SiO2 (P41212), low cristobalite, (010)[100] shear, all other stress components relaxed; r2SCAN; distance between the Si-O neighbours that the load stretches most (at 17.5% shear strain): 1.616 Å; distance between the Si-O neighbours that the load stretches most (at 21% shear strain): 1.618 Å; distance between the Si-O neighbours that the load stretches most (at 24.5% shear strain): 1.620 Å; distance between the Si-O neighbours that the load stretches most (at 28% shear strain): 1.623 Å; distance between the Si-O neighbours that the load stretches most (at 31.5% shear strain): 1.626 Å; distance between the Si-O neighbours that the load stretches most (at 35% shear strain): 1.629 Å
diamond cubic Si, Au on a lattice site complexed with Te on a lattice site, charge +1, spin 1, about C3v symmetry, nucleus: Au with 3 Si at 2.40 Å and 1 Te at 2.74 Å, part of the defect and with the most spin; HSE06 (remark: transition-metal guests' couplings missed their lab check; the ground state is unsure; the orbital term is left out, and may be large); principal ¹⁹⁷Au hyperfine value (smallest in size): -41.6 MHz; principal ¹⁹⁷Au hyperfine value (middle in size): -41.6 MHz; principal ¹⁹⁷Au hyperfine value (largest in size): -75.9 MHz; core-polarization part of the isotropic ¹⁹⁷Au hyperfine coupling: -2.83 MHz